Computed values

Compound; System; Method; Remark; Effective formation energy at 300 °C relative to the stoichiometric bulk crystal [eV]
the Si vacancy on Si-terminated ThSi2-type LaSi2(101); ideal cut; PBEsol; "not checked against measurements; its lowest form is 2 × Si vacancy plus Si adatom; a lower form of the defect may exist; may not be converged with the cell's size; another, rearranged cut of this plane is lower; this ideal face wouldn't be stable in equilibrium"; -0.40